Q: What does GLLB-SC give for S3Zr (space group P2_1/m, No. 11)?
A: The calculated smallest direct gap is 2.258 eV.
As measured, it has a smallest direct gap of 2.57 eV (ZrSe3 type, single crystal, E perpendicular to b, optical absorption).

Q: What does BEEF-vdW give for a two-dimensional structure of S4VW (space group Pmma, No. 51) (1 ML)?
A: The cleavage energy is 0.3 J/m².

Q: What does HSE06 give for Y6LuGaO (space group F-43m)?
A: The calculated band gap is 0.0 eV.

Task: estimate the HSE06 result for In_Mg in MgO4V2 (space group I4_1/amd, No. 141) (substitution level 1/4) (remark: not the ground state; doubtful: it includes the strain energy of another functional's geometry).
Answer: substitution energy 3.7 eV

Task: estimate the HSE06 result for Si_P (site 4 of 4) in ordered NbAs0.375P0.625 (space group Amm2, No. 38) (substitution level 1/10) (remark: doubtful: it includes the strain energy of another functional's geometry).
Answer: substitution energy 1.7 eV

Task: estimate the PBEsol result for a neutral Si vacancy (site 6 of 6) in Sn2Ge2Si3 (space group Cm) (42-atom cell, from the pure elements) (remark: doubtful: a label or description may not fit the structure that was computed).
Answer: formation energy 1.3 eV

Q: What does HSE06 give for a two-dimensional structure of MgPSe3?
A: The electron affinity is 3.5 eV.

Task: estimate the GFN1-xTB (tight binding) result for C_Si[0] (site 5 of 12) in CSi6 (space group R3m, No. 160) (supercell of 42 atoms).
Answer: density of states within about 0.4 eV of the Fermi level 0.097 states/eV per atom

Task: estimate the HISS result for V_Te[0] (site 1 of 4) in CdHg5Se2Te4 (space group Cm, No. 8) (supercell of 36 atoms) (remark: doubtful).
Answer: calculated widest gap near the Fermi level 0.902 eV and calculated gap between filled and empty levels 0.902 eV

Q: What does r2SCAN+SOC give for a (010) slab of GeLa6Se5 (space group C2/m, No. 12) (thickness t = 12.8 Å)?
A: The work function is 2.3 eV.

Task: estimate the PBEsol result for Hf substituting for Nb in A15 Nb3Si (space group Pm-3n) (1 in 24).
Answer: density of states within about 0.4 eV of the Fermi level 1.070 states/eV per atom

Q: What does HSE06 give for a (110) slab of AlInScY (space group F-43m, No. 216) (thickness t = 7.5 Å)?
A: The calculated band gap is 0.0 eV.

Q: What does PET-OMAD-S (machine-learned potential) give for the (11-20) surface of Sc2CuGa3 (space group P3m1) (4.2 Å film)?
A: The surface energy is 1.5 J/m².

Q: What does MACE-MPA-0 (machine-learned potential) give for v_V[0] (next to 6 Mo, 4 Nb and 4 V) in Mo5Nb2V5 (space group C2/m, No. 12) (36-atom supercell, elemental reference states)?
A: The formation energy is 3.5 eV.

Task: estimate the r2SCAN+D3(BJ)-ATM result for Sb_S (site 2 of 10) in AgInS5Zn3 (space group P1, No. 1) (substitution level 1/20) (remark: doubtful: it includes the strain energy of another functional's geometry).
Answer: substitution energy 3.0 eV

Task: estimate the r2SCAN+D3(BJ) result for Rh_Ag[0] in Ag2Mg6Rh (space group P-3m1, No. 164) (supercell of 36 atoms).
Answer: density of states within about 0.4 eV of the Fermi level 0.357 states/eV per atom

Task: estimate the HSE06 result for a (100) slab of CuSb2Y (space group P4/nmm, No. 129) (thickness t = 4.3 Å) (remark: doubtful).
Answer: calculated band gap 0.6 eV

Q: What does LDA give for a two-dimensional structure of ordered GaTe0.5Se0.5 (space group P6_3mc, No. 186) (thickness of 3 layers)?
A: The mean electron effective mass is 0.14 electron masses.

Q: What does r²SCAN give for Hf substituting for Au in Au3Cu (space group Pm-3m) (3.7% Hf)?
A: The density of states within about 0.4 eV of the Fermi level is 0.299 states/eV per atom.

Q: What does HSE06 give for P_As in AsMn2V (space group Fm-3m, No. 225) (substitution level 1/8)?
A: The substitution energy is -1.0 eV.

Q: What does HSE06 give for V_Cu[0] in CuPd2Sn (space group P4/mmm, No. 123) (32-atom supercell, elemental reference states) (remark: doubtful: it includes the strain energy of another functional's geometry)?
A: The formation energy is 0.5 eV.

Task: estimate the HSE12s result for a neutral Ca interstitial in Ca6AgGa5 (space group Cmmm) (36-atom cell).
Answer: density of states within about 0.4 eV of the Fermi level 0.414 states/eV per atom

Q: What does HSE06 give for Al8As4GaInSb6 (space group Pm, No. 6) (remark: doubtful: it includes the strain energy of another functional's geometry)?
A: The energy of mixing from InAl4As2Sb3 and GaAl4As2Sb3 in the R3m structure is -0.085 meV/atom.

Task: estimate the PBEsol result for As_P in Ag2O4P (space group Fddd, No. 70) (substitution level 1/6).
Answer: lattice constant a 5.459 Å, lattice constant b 11.26 Å, lattice constant c 11.89 Å, mean distance from the doped site to its 4 nearest neighbours 1.707 Å and change in volume per atom -0.407 %